Simulation summary

Within DFT-r2SCAN, α-FeSi2/4H-SiC (000-1) is found to have an interface energy of 1.33 J/m².
Within DFT-r2SCAN, Mo3Si on Si(110), with segregated Ga is found to have an interface energy of 1.21 J/m².